1. C14H4N4F6 [P-1, No. 2]: r²SCAN+rVV10 electron mass (at 23° from a) 3.8 m_e, electron mass (at 15° from [101]) 8.5 m_e, electron mass (at 14° from the normal to the ac plane) 27 m_e
2. Ce2BrCl5 [Pm, No. 6]: r²SCAN+U electron mass (along b) 30 m_e
3. Cs2RuCl5F [I4mm]: r²SCAN+rVV10 electron mass (in the ab plane) 28 m_e
4. NaLiMnTe2 [P3m1, No. 156]: r²SCAN+rVV10 electron mass (in the ab plane) 1.0 m_e, electron mass (along c) 12 m_e
5. Cs4PtP2 [R-3m, No. 166]: r²SCAN+rVV10 electron mass (in the ab plane) 2.5 m_e, electron mass (along c) 0.98 m_e
6. K2Zn2Mo3O12 [P21/c, No. 14]: r2SCAN electron mass (at 2° from a) 2.9 m_e, electron mass (at 2° from the normal to the ab plane) 48 m_e
7. PrNdZn2Sb2O2 [P4mm, No. 99]: r2SCAN electron mass (in the ab plane) 0.13 m_e, electron mass (along c) 2.1 m_e
8. SbOF3 [P212121, No. 19]: r2SCAN electron mass (along c) 0.47 m_e, electron mass (along a) 0.58 m_e, electron mass (along b) 0.62 m_e
9. Fr3Ce(PO4)2 [P-3m1, No. 164]: r²SCAN+U electron mass (in the ab plane) 19 m_e
10. Pb8Cd(BO3)6 [R-3, No. 148]: r2SCAN electron mass (in the ab plane) 1.9 m_e, electron mass (along c) 5.1 m_e
11. CdCl2-type MnCl2: r²SCAN+U+rVV10 electron mass (in the ab plane) 1.2 m_e
12. C12H14CoN4O6 [P-1, No. 2]: r²SCAN+rVV10 electron mass (at 28° from a) 0.92 m_e, electron mass (at 16° from [101]) 2.1 m_e, electron mass (at 18° from the normal to the ac plane) 4.4 m_e
13. BaCuP2O7 [P-1, No. 2]: r2SCAN electron mass (along a) 9.0 m_e
14. BaZn(SO4)2 [P-3, No. 147]: r2SCAN electron mass (in the ab plane) 0.53 m_e, electron mass (along c) 0.54 m_e
15. RbMg4BiSb2 [P4/mmm, No. 123]: r²SCAN+rVV10 electron mass (in the ab plane) 0.33 m_e, electron mass (along c) 0.61 m_e
16. La2OS2 [Pnma, No. 62]: r2SCAN electron mass (along b) 0.55 m_e, electron mass (along c) 0.75 m_e, electron mass (along a) 1.5 m_e
17. BaYMnTe4 [P21/m]: r²SCAN+rVV10 electron mass (along b) 0.057 m_e, electron mass (at 15° from c) 6.5 m_e, electron mass (at 15° from the normal to the bc plane) 9.6 m_e
18. MnAlBr6 [C2/m, No. 12]: r²SCAN+U+rVV10 electron mass (at 22° from the normal to the ab plane) 1.0 m_e, electron mass (along b) 2.7 m_e, electron mass (at 20° from [101]) 46 m_e
19. NaLaIn2Br6 [R3]: r²SCAN+rVV10 electron mass (in the ab plane) 43 m_e, electron mass (along c) 21 m_e
20. BaCr2H6 [Cmmm, No. 65]: r2SCAN electron mass (along c) 0.98 m_e, electron mass (along a) 1.0 m_e, electron mass (along b) 1.7 m_e
21. Na2NpI6 [R-3, No. 148]: r²SCAN+rVV10 electron mass (in the ab plane) 23 m_e, electron mass (along c) 8.2 m_e
22. C14H26Cl4Hg2N2O4P2S2 [P-1, No. 2]: r²SCAN+rVV10 electron mass (at 8° from [1−10]) 1.1 m_e, electron mass (at 8° from [110]) 1.9 m_e, electron mass (normal to the ab plane) 23 m_e
23. Na2HfSe2S [C2/m, No. 12]: r2SCAN electron mass (along b) 0.51 m_e, electron mass (at 7° from [101]) 0.57 m_e, electron mass (at 5° from [10−1]) 1.6 m_e
24. CsAg2Cl3 [Immm]: r²SCAN+rVV10 electron mass (along c) 0.35 m_e, electron mass (along b) 0.38 m_e, electron mass (along a) 0.39 m_e
25. TlLa(SeO3)2 [C2/c]: r2SCAN electron mass (along b) 1.2 m_e, electron mass (at 4° from the normal to the bc plane) 1.2 m_e, electron mass (at 4° from c) 2.4 m_e
26. NaSrCrO4 [P21/m, No. 11]: r²SCAN+U electron mass (at 13° from a) 8.9 m_e, electron mass (along b) 17 m_e, electron mass (at 13° from the normal to the ab plane) 23 m_e
27. MgZnMoO4 [Imma, No. 74]: r²SCAN+U electron mass (along b) 3.3 m_e, electron mass (along c) 4.9 m_e, electron mass (along a) 13 m_e
28. MgInTiCl6 [Cc, No. 9]: r²SCAN+U+rVV10 electron mass (along b) 6.7 m_e, electron mass (at 11° from a) 10 m_e, electron mass (at 11° from the normal to the ab plane) 12 m_e
29. Na2Pb(BO3)2 [R-3]: r2SCAN electron mass (in the ab plane) 0.63 m_e, electron mass (along c) 0.80 m_e
30. monoclinic WO2: r²SCAN+U electron mass (along b) 0.69 m_e, electron mass (at 12° from the normal to the ab plane) 2.6 m_e, electron mass (at 12° from a) 11 m_e
31. K5AgO2Te [P4/mmm, No. 123]: r²SCAN+rVV10 electron mass (in the ab plane) 1.1 m_e, electron mass (along c) 1.6 m_e
32. K2RuBr6 [C2/m, No. 12]: r²SCAN+rVV10 electron mass (at 15° from c) 6.8 m_e, electron mass (along b) 11 m_e, electron mass (at 15° from the normal to the bc plane) 12 m_e